{"compound": "Ag₈Al", "space_group": "I4/mmm, No. 139", "method": "PBEsol", "electronic density of states near the Fermi level (within about 0.2 eV) [states/eV per atom]": 0.280}
{"compound": "TiNbMoZn", "space_group": "P4mm", "system": "-3% uniaxial strain along [001]", "method": "r²SCAN+rVV10", "electronic density of states near the Fermi level (within about 0.2 eV) [states/eV per atom]": 0.761, "mean carrier speed at the Fermi energy [10⁵ m/s]": 3.042, "E_strain [meV/atom]": 8.079, "uniaxial stress (+ tensile, − compressive) [GPa]": -5.749}
{"compound": "Sc₂IrAg", "space_group": "Fm3̄m, No. 225", "method": "LDA", "electronic density of states near the Fermi level (within about 0.2 eV) [states/eV per atom]": 0.612, "mean carrier speed at the Fermi energy [10⁵ m/s]": 4.706}
{"compound": "CaZn₃", "space_group": "Pm3̄m, No. 221", "method": "LDA", "electronic density of states near the Fermi level (within about 0.2 eV) [states/eV per atom]": 0.527, "mean carrier speed at the Fermi energy [10⁵ m/s]": 7.591}
{"compound": "MnPtNi₂", "space_group": "P4/mmm, No. 123", "method": "r2SCAN", "electronic density of states near the Fermi level (within about 0.2 eV) [states/eV per atom]": 0.511, "mean carrier speed at the Fermi energy [10⁵ m/s]": 4.850, "spin polarisation of the electronic states near the Fermi level [%]": -15.44, "highest spin moment of any atom [Bohr magnetons]": 3.798}
{"compound": "ordered RhZn₂Ge₀.₅Si₀.₅", "space_group": "P6̄m2, No. 187", "method": "PBEsol", "electronic density of states near the Fermi level (within about 0.2 eV) [states/eV per atom]": 0.199}
{"compound": "Tl₂SbBi", "space_group": "I4̄2d, No. 122", "method": "TASK", "electronic density of states near the Fermi level (within about 0.2 eV) [states/eV per atom]": 0.108}
{"compound": "MgPd₅", "space_group": "Cmmm, No. 65", "system": "+2.4% isotropic strain within the (001) plane", "method": "HSE06", "electronic density of states near the Fermi level (within about 0.2 eV) [states/eV per atom]": 0.615, "E_strain [meV/atom]": 5.561, "⟨σ∥⟩ (tension positive) [GPa]": 2.022}
{"compound": "In3AlSe6", "space_group": "R3", "system": "+0.75% biaxial strain in the (0001) plane", "method": "rev-vdW-DF2", "electronic density of states near the Fermi level (within about 0.2 eV) [states/eV per atom]": 0.132}
{"compound": "CdPt₅As", "space_group": "P4/mmm, No. 123", "method": "TM", "electronic density of states near the Fermi level (within about 0.2 eV) [states/eV per atom]": 0.454}
{"compound": "Ti2As", "space_group": "P4/nmm", "system": "on the lattice of Sc2As", "method": "LDA", "electronic density of states near the Fermi level (within about 0.2 eV) [states/eV per atom]": 1.097}
{"compound": "ScZrPSe", "space_group": "R3m, No. 160", "method": "LDA (VWN)", "electronic density of states near the Fermi level (within about 0.2 eV) [states/eV per atom]": 0.308, "mean carrier speed at the Fermi energy [10⁵ m/s]": 3.163}
{"compound": "AuGeAs₂", "space_group": "C2/m, No. 12", "system": "+1.5% isotropic strain within the (010) plane", "method": "r2SCAN", "electronic density of states near the Fermi level (within about 0.2 eV) [states/eV per atom]": 0.338, "mean carrier speed at the Fermi energy [10⁵ m/s]": 9.093, "E_strain [meV/atom]": 3.792, "⟨σ∥⟩ (tension positive) [GPa]": 2.024}
{"compound": "LaScRu", "space_group": "P4/nmm, No. 129", "method": "r2SCAN", "electronic density of states near the Fermi level (within about 0.2 eV) [states/eV per atom]": 0.700, "unscreened plasma energy averaged over polarisation directions [eV]": 2.850, "Drude ħω_p (ab-plane component) [eV]": 2.988, "c-axis unscreened plasma energy [eV]": 2.550, "mean ρ0 × λ over crystal directions [10⁻¹⁶ Ω m²]": 20.87, "(ρλ)_ab [10⁻¹⁶ Ω m²]": 18.86}
{"compound": "ordered In₀.₇₅Al₀.₂₅As₀.₂₅Sb₀.₇₅", "space_group": "P3m1, No. 156", "system": "in the unit cell of Ga₃AlAsSb₃", "method": "WC", "electronic density of states near the Fermi level (within about 0.2 eV) [states/eV per atom]": 0.030}
{"compound": "Ti3MoRu4", "space_group": "P4/mmm", "method": "HSE06", "electronic density of states near the Fermi level (within about 0.2 eV) [states/eV per atom]": 0.358}